A Ga atom (neighbours O at 1.82, 1.83, 1.83 and 1.94 Å; nearest metal In at 3.06 Å; 3.17 Å from the defect) at interstitial H (charge +1; as a hydroxyl; nearest metals Ga at 2.5 Å, In at 2.5 Å, Ga at 2.7 Å, In at 2.7 Å and Ga at 3.0 Å) in non-crystalline In-Ga oxide of metal composition In:Ga = 3:1 was studied in r²SCAN (remark: not checked against measurements; a learned potential made the glass; includes a lasting rearrangement of the glass; without the cell's charged background, about 0.2 eV higher per unit of positive charge; with the core hole its sign may differ), where its initial-state Ga 1s binding-energy shift (relative to its element's mean in the defect-free film) equals 0.06 eV and its initial-state Ga 1s binding-energy shift (relative to the same atom without the defect) equals 0.47 eV.

Within r²SCAN, a Ga atom (neighbours O at 1.83, 1.84 and 1.87 Å; H at 1.62 Å; nearest metal Ga at 3.08 Å; 1.62 Å from the defect) at interstitial H (charge -1; as H on metal; nearest metals Ga at 1.6 Å, In at 2.0 Å, In at 3.3 Å, Ga at 3.4 Å and Ga at 3.5 Å) in non-crystalline In-Ga oxide of metal composition In:Ga = 1:5 (remark: not checked against measurements; a learned potential made the glass; usually not the lowest form at this charge; without the cell's charged background, about 0.2 eV higher per unit of positive charge; with the core hole its sign may differ) is found to have an initial-state Ga 1s binding-energy shift (relative to its element's mean in the defect-free film) of -0.04 eV and an initial-state Ga 1s binding-energy shift (relative to the same atom without the defect) of -0.12 eV.

A Ga atom (bonded to 4 O; 2.74 Å from the defect) at an O vacancy (charge +2; the missing O was bonded to 3 Ga; nearest metals Ga at 1.6 Å, Ga at 2.1 Å, Ga at 2.7 Å, Ga at 2.7 Å and In at 3.2 Å) in a-InGaZnO₄ (cooling rate 3 K/ps) was studied in r²SCAN (remark: not checked against measurements; a learned potential made the glass; includes a lasting rearrangement of the glass; without the cell's charged background, about 0.2 eV higher per unit of positive charge; with the core hole its sign may differ), where its initial-state Ga 1s binding-energy shift (relative to its element's mean in the defect-free film) equals 0.12 eV and its initial-state Ga 1s binding-energy shift (relative to the same atom without the defect) equals 0.06 eV.

A Ga atom (bonded to 5 O; 3.30 Å from the defect) at an O vacancy holding two H (charge 0; as two H on metals; the missing O was bonded to 3 Ga; nearest metals Ga at 1.8 Å, Ga at 1.9 Å, Ga at 2.0 Å, Ga at 2.8 Å and Ga at 3.2 Å) in amorphous Ga2O3 was studied in r²SCAN (remark: not checked against measurements; a learned potential made the glass; with the core hole its sign may differ), where its initial-state Ga 1s binding-energy shift (relative to its element's mean in the defect-free film) equals -0.08 eV and its initial-state Ga 1s binding-energy shift (relative to the same atom without the defect) equals 0.07 eV.

Within r²SCAN, a Ga atom (bonded to 5 O; 3.22 Å from the defect) at interstitial H (charge -1; as H on metal; nearest metals Ga at 1.6 Å, Ga at 1.8 Å, Ga at 2.9 Å, Ga at 3.1 Å and In at 3.2 Å) in amorphous In-Ga oxide (In:Ga = 1:2) (remark: not checked against measurements; a learned potential made the glass; usually not the lowest form at this charge; includes a lasting rearrangement of the glass; without the cell's charged background, about 0.2 eV higher per unit of positive charge; with the core hole its sign may differ) is found to have an initial-state Ga 1s binding-energy shift (relative to its element's mean in the defect-free film) of -0.65 eV and an initial-state Ga 1s binding-energy shift (relative to the same atom without the defect) of -0.19 eV.

Within r²SCAN, a Ga atom (bonded to 5 O; 2.39 Å from the defect) at interstitial H (charge -1; as a hydroxyl; nearest metals Ga at 2.4 Å, Ga at 2.4 Å, Ga at 2.7 Å, Zn at 2.8 Å and Ga at 3.1 Å) in non-crystalline Ga-Zn oxide of metal composition Ga:Zn = 2:1 (remark: not checked against measurements; a learned potential made the glass; metals trap two of the electrons; includes a lasting rearrangement of the glass; without the cell's charged background, about 0.2 eV higher per unit of positive charge; with the core hole its sign may differ) is found to have an initial-state Ga 1s binding-energy shift (relative to its element's mean in the defect-free film) of 0.39 eV and an initial-state Ga 1s binding-energy shift (relative to the same atom without the defect) of 0.07 eV.

A Ga atom (bonded to 4 O; 3.87 Å from the defect) at an O vacancy holding two H (charge 0; as two H on metals; the missing O was bonded to 2 Ga and 1 Zn; nearest metals Ga at 1.8 Å, Zn at 2.0 Å, Zn at 3.0 Å, Zn at 3.1 Å and Ga at 3.2 Å) in non-crystalline Ga-Zn oxide of metal composition Ga:Zn = 1:1 was studied in r²SCAN (remark: not checked against measurements; a learned potential made the glass; includes a lasting rearrangement of the glass; with the core hole its sign may differ), where its initial-state Ga 1s binding-energy shift (relative to its element's mean in the defect-free film) equals 0.11 eV and its initial-state Ga 1s binding-energy shift (relative to the same atom without the defect) equals 0.00 eV.

A Ga atom (neighbours O at 1.84, 1.85 and 1.91 Å; H at 1.64 Å; nearest metal Zn at 2.71 Å; 1.64 Å from the defect) at an O vacancy holding one H (charge +1; as H on metal; the missing O was bonded to 2 In and 1 Ga; nearest metals Ga at 1.9 Å, In at 2.3 Å, In at 2.3 Å, Zn at 3.0 Å and In at 3.7 Å) in amorphous oxide with a metal composition of In:Ga:Zn = 1:2:1 was studied in r²SCAN (remark: not checked against measurements; a learned potential made the glass; without the cell's charged background, about 0.2 eV higher per unit of positive charge; with the core hole its sign may differ), where its initial-state Ga 1s binding-energy shift (relative to its element's mean in the defect-free film) equals 0.36 eV and its initial-state Ga 1s binding-energy shift (relative to the same atom without the defect) equals 0.46 eV.

Within r²SCAN, a Ga atom (bonded to 4 O; 3.62 Å from the defect) at interstitial H (charge -1; as H on metal; nearest metals Ga at 1.6 Å, Ga at 1.6 Å, Ga at 2.9 Å, Ga at 3.0 Å and Ga at 3.3 Å) in non-crystalline Ga-Zn oxide of metal composition Ga:Zn = 5:1 (remark: not checked against measurements; a learned potential made the glass; usually not the lowest form at this charge; without the cell's charged background, about 0.2 eV higher per unit of positive charge; with the core hole its sign may differ) is found to have an initial-state Ga 1s binding-energy shift (relative to its element's mean in the defect-free film) of 0.10 eV and an initial-state Ga 1s binding-energy shift (relative to the same atom without the defect) of 0.02 eV.

A Ga atom (bonded to 5 O; 3.77 Å from the defect) at interstitial H (charge -1; as H on metal; nearest metals Zn at 1.7 Å, Zn at 2.0 Å, In at 2.4 Å, In at 2.8 Å and Ga at 3.6 Å) in amorphous oxide with a metal composition of In:Ga:Zn = 2:3:1 was studied in r²SCAN (remark: not checked against measurements; a learned potential made the glass; usually not the lowest form at this charge; includes a lasting rearrangement of the glass; without the cell's charged background, about 0.2 eV higher per unit of positive charge; with the core hole its sign may differ), where its initial-state Ga 1s binding-energy shift (relative to its element's mean in the defect-free film) equals -0.46 eV and its initial-state Ga 1s binding-energy shift (relative to the same atom without the defect) equals 0.15 eV.

A Ga atom (bonded to 4 O; 2.57 Å from the defect) at interstitial H (charge +1; as a hydroxyl; nearest metals Ga at 2.4 Å, Ga at 2.6 Å, Ga at 2.6 Å, In at 2.6 Å and In at 2.9 Å) in amorphous In-Ga-Zn oxide (In:Ga:Zn = 3:2:1) was studied in r²SCAN (remark: not checked against measurements; a learned potential made the glass; without the cell's charged background, about 0.2 eV higher per unit of positive charge; with the core hole its sign may differ), where its initial-state Ga 1s binding-energy shift (relative to its element's mean in the defect-free film) equals 0.18 eV and its initial-state Ga 1s binding-energy shift (relative to the same atom without the defect) equals 0.17 eV.

A Ga atom (bonded to 4 O; 3.93 Å from the defect) at an O vacancy holding two H (charge 0; as two H on metals; the missing O was bonded to 3 Ga and 1 Zn; nearest metals Ga at 1.7 Å, Ga at 2.0 Å, Ga at 2.4 Å, Zn at 2.7 Å and Ga at 3.5 Å) in amorphous oxide with a metal composition of In:Ga:Zn = 1:4:1 was studied in r²SCAN (remark: not checked against measurements; a learned potential made the glass; with the core hole its sign may differ), where its initial-state Ga 1s binding-energy shift (relative to its element's mean in the defect-free film) equals -0.02 eV and its initial-state Ga 1s binding-energy shift (relative to the same atom without the defect) equals -0.27 eV.

A Ga atom (bonded to 5 O; 2.74 Å from the defect) at interstitial H (charge +1; as a hydroxyl; nearest metals In at 2.5 Å, In at 2.7 Å, Ga at 2.7 Å, In at 2.7 Å and In at 2.9 Å) in non-crystalline In-Ga oxide of metal composition In:Ga = 2:1 was studied in r²SCAN (remark: not checked against measurements; a learned potential made the glass; without the cell's charged background, about 0.2 eV higher per unit of positive charge; with the core hole its sign may differ), where its initial-state Ga 1s binding-energy shift (relative to its element's mean in the defect-free film) equals -0.07 eV and its initial-state Ga 1s binding-energy shift (relative to the same atom without the defect) equals 0.13 eV.

Within r²SCAN, a Ga atom (bonded to 4 O; 3.96 Å from the defect) at an O vacancy (charge 0; the missing O was bonded to 1 Ga and 2 Zn; nearest metals Ga at 1.5 Å, Zn at 1.5 Å, Zn at 2.1 Å, Ga at 3.2 Å and Zn at 3.4 Å) in non-crystalline Ga-Zn oxide of metal composition Ga:Zn = 1:2 (remark: not checked against measurements; a learned potential made the glass; with the core hole its sign may differ) is found to have an initial-state Ga 1s binding-energy shift (relative to its element's mean in the defect-free film) of -0.21 eV and an initial-state Ga 1s binding-energy shift (relative to the same atom without the defect) of 0.02 eV.

A Ga atom (bonded to 4 O; 2.48 Å from the defect) at interstitial H (charge -1; as a hydroxyl; nearest metals Ga at 2.5 Å, Ga at 2.5 Å, In at 2.6 Å, In at 2.7 Å and In at 2.8 Å) in amorphous oxide with a metal composition of In:Ga:Zn = 4:1:1 was studied in r²SCAN (remark: not checked against measurements; a learned potential made the glass; the structure isn't a minimum in HSE06; metals trap two of the electrons, and in HSE06 such forms are almost never as stable as charge +1; without the cell's charged background, about 0.2 eV higher per unit of positive charge; with the core hole its sign may differ), where its initial-state Ga 1s binding-energy shift (relative to its element's mean in the defect-free film) equals -0.13 eV and its initial-state Ga 1s binding-energy shift (relative to the same atom without the defect) equals -0.15 eV.

A Ga atom (bonded to 4 O; 2.43 Å from the defect) at interstitial H (charge -1; as H on metal; nearest metals In at 1.8 Å, In at 2.3 Å, Ga at 2.4 Å, Ga at 2.7 Å and Ga at 3.1 Å) in amorphous In-Ga-Zn oxide (In:Ga:Zn = 1:3:2) was studied in r²SCAN (remark: not checked against measurements; a learned potential made the glass; usually not the lowest form at this charge; includes a lasting rearrangement of the glass; without the cell's charged background, about 0.2 eV higher per unit of positive charge; with the core hole its sign may differ), where its initial-state Ga 1s binding-energy shift (relative to its element's mean in the defect-free film) equals 0.03 eV and its initial-state Ga 1s binding-energy shift (relative to the same atom without the defect) equals -0.08 eV.